DFT results

β-silicon nitride, rhodium interstitial, net magnetization 1 μB (q = +2), 2 μB (q = +1) / DD-r2SCAN / (+2/+1) CTL above the VBM 0.83 eV / (+2/+1) CTL below the CBM 6.12 eV
monoclinic gallium(III) oxide, substitutional arsenic impurity at the gallium site, lowest-energy configuration for each charge state / DD-r2SCAN (remark: its two charges lie on unlike sites or axes; not checked against measurements) / (+2/0) CTL above the VBM 4.03 eV / pressure coefficient of the (+2/0) transition level relative to the valence band maximum 26 meV/GPa / pressure coefficient of E_C − ε(+2/0) 19 meV/GPa